Task: estimate the MACE-MPA-0 (machine-learned potential) result for Nb6CuAs2 (P-62m) (remark: doubtful: the cell is unstable against strain in DFT).
Answer: shear modulus (Hill average) 52.39 GPa, Young's modulus (Hill average) 142.9 GPa, elastic constant C11 231.2 GPa, elastic constant C12 141.6 GPa, elastic constant C13 146.9 GPa and elastic constant C33 240.8 GPa

Task: estimate the SevenNet-l3i5 (machine-learned potential) result for MgAl2B6 (P6/mmm).
Answer: shear modulus (Hill average) 54.57 GPa, Young's modulus (Hill average) 148.3 GPa, elastic constant C11 437.1 GPa, elastic constant C12 150.1 GPa, elastic constant C13 35.37 GPa and elastic constant C33 313.2 GPa

Q: What does MACE-MPA-0 (machine-learned potential) give for SrAuZn2Ge (Fmm2)?
A: The shear modulus (Hill average) is 24.73 GPa, the Young's modulus (Hill average) is 65.58 GPa, the elastic constant C11 is 94.29 GPa, the elastic constant C12 is 32.03 GPa, the elastic constant C13 is 55.67 GPa and the elastic constant C33 is 96.04 GPa.

Task: estimate the PET-MAD-S 1.6+D3(BJ) (machine-learned potential) result for AsP5 (Cm).
Answer: shear modulus (Hill average) 19.40 GPa, Young's modulus (Hill average) 45.98 GPa and Poisson's ratio (Hill average) 0.185